Computed values

According to PBEsol, GaAl2P2Sb (Imm2) (remark: without LO-TO splitting) has a highest zone-center phonon of 414 cm⁻¹.

At the PBEsol+SOC level, Sc5FeSe6 (P-31m) (remark: not the ground state) shows a magnetic moment of 0.18 μB per atom.

At the EAM (force field) level, Ni2AuAg3 (P4/mmm) shows an elastic constant C44 of 58.81 GPa, a Poisson's ratio (Hill average) of 0.369, a longitudinal speed of sound in a polycrystal of 4.016 km/s, a transverse speed of sound in a polycrystal of 1.832 km/s and an elastic Debye temperature of 247.7 K.

According to r2SCAN, ordered Ga0.5Al0.5N (Pmmn) (-2% biaxial strain in the (100) plane) has a lattice constant a of 2.945 Å, a lattice constant b of 4.045 Å, a lattice constant c of 5.738 Å, a density of 6.060 g/cm³, a mean distance to the nearest neighbour of 2.017 Å and a shortest distance from N to its first shell of neighbours of 2.010 Å.

At the optB88-vdW level, ScMoSnN (P63mc) shows a density of states within about 0.2 eV of the Fermi level of 0.324 states/eV per atom.

According to r2SCAN, Ag2CdSnS4 (Pm) (remark: without LO-TO splitting) has a highest zone-center phonon of 352 cm⁻¹.

At the PBEsol level, Pb4CdSTe4 (R-3m) shows a formation energy of -0.38 eV per atom.

At the rVV10 level, Bi4Sb2S3 (P-3m1) shows a hole mass (harmonic mean over directions) of 0.212 m_e, a shear modulus (Hill average) of 23.83 GPa, a Young's modulus (Hill average) of 60.34 GPa, an elastic constant C11 of 89.64 GPa and an elastic constant C12 of 27.43 GPa.